CuBS2 (space group I-42d), migration of the Cu vacancy, ion charge: 1, path: the easiest by HSE06 on a learned potential's paths => activation energy for migration 0.78 eV
Cd3BeS4 (space group I-42m), Cl incorporated on the S sublattice, in the growth that favours it most by r2SCAN with HSE06 band edges => defect formation energy at mid-gap -0.01 eV
BiIrS (space group P213), neutral S vacancy, S-rich by r2SCAN => energy of formation 3.30 eV
monoclinic Cu2SiS3, Si antisite on the S site, site 4a at 0.39 0.08 0.14 by r2SCAN with HSE06 band edges (remark: further charges may be stable) => unpaired electron count at charge -1 1, unpaired electron count at charge -2 0.00
CaVO3(021) surface (space group C2/m), terminated by 2 O over O by r2SCAN => work function Φ 4.05 eV
Zn2MoO4(TeO3) (space group P21), (101) face, terminated by O over OTe, MoO, 2 O, ZnO2 and Zn, from the bulk band edges by HSE06 => E_vac − E_CBM 3.63 eV
As2Se3 (arsenic triselenide) (space group P-1), Se antisite on the As site, site 2i at 0.39 0.69 0.67, in the growth that favours it most by r2SCAN+rVV10 with HSE06 band edges => defect formation energy at mid-gap 1.00 eV
V0.25Ga1.75O3 (space group R-3c), random-alloy phase by r2SCAN+U => average V–O nearest-neighbor distance 2.02 Å, average Ga–O nearest-neighbor distance 2.00 Å
α-tin monoxide (space group P4/nmm), pair made of Ga incorporated on the Sn sublattice and N incorporated on the O sublattice by HSE06 => net spin magnetic moment ms at defect charge 0 0 μB, net spin magnetic moment ms at defect charge -2 0 μB
BiRuSe (space group P21/c), I incorporated on the Se sublattice by DD-RSH-CAM (remark: further charges may be stable) => (+1/0) thermodynamic transition level above the valence band edge 0.83 eV, (+1/0) thermodynamic transition level below the conduction band edge 0.00 eV
NaAlF4 (sodium tetrafluoroaluminate) (space group Cmcm), (010) face, terminated by Na over 2 F, from the bulk band edges by HSE06 => valence band maximum below the vacuum level 9.52 eV
CdPdF6 (space group R-3), Ag incorporated on the Cd sublattice, in the growth that favours it most by r2SCAN with HSE06 band edges => defect formation energy at mid-gap 0.03 eV
YSc2Mg6 (space group P6/mmm), (11-20) surface, ending in 3 Mg over YSc2 by r2SCAN => direction-averaged surface stress (tensile positive) 1.1 N/m
monoclinic hafnium oxide (space group P21/c), pair made of C incorporated on the O sublattice and a Li interstitial by HSE06 (remark: C_O–Li_i(+5) may not be converged) => (+5/+1) thermodynamic transition level above the valence band edge 2.62 eV, (+5/+1) thermodynamic transition level below the conduction band edge 3.06 eV
(H3O)CdCl3(101) surface (space group Pnma), terminated by Cl over 2 Cl, from the bulk band edges by HSE06 => valence band maximum below the vacuum level 8.45 eV
α-PbO2-type magnesium fluoride, Li interstitial by r2SCAN with HSE06 band edges => (+1/0) thermodynamic transition level above the valence band edge 9.41 eV, (+1/0) thermodynamic transition level below the conduction band edge 0.25 eV